crystal	case	method	remark	result
near-interfacial germanium vacancy in a SiO2/Si0.75Ge0.25 heterostructure ((110) orientation, Si0.75Ge0.25 strained to match Si)	4.6 Å deep in Si0.75Ge0.25, measured from interface 2, 4-fold coordinated by Si	HSE	one site in one model; a metastable level; the defect moves or rebonds away from this site; a nearby site is lower; a lower state of another sort isn't counted; this method missed its lab check; includes rebonding	vertical level above valence band of Si0.75Ge0.25 (charge +1 to 0) 0.11 eV; mass-weighted displacement ΔQ between the charge states (+1/0) 14.8 amu^½ Å
S on Si's site near the interface of pseudomorphic Si0.75Ge0.25 on Si(001)	d = 2.1 Å into Si from interface 1, 4 bonded Si neighbours	HSE	one site in one model; this method missed its lab check	vertical level above valence band of Si0.75Ge0.25 (charge 0 to +1) 0.66 eV; relaxation energy after the vertical transition (charge 0 to +1) 0.03 eV; mass-weighted displacement ΔQ between the charge states (+1/0) 0.8 amu^½ Å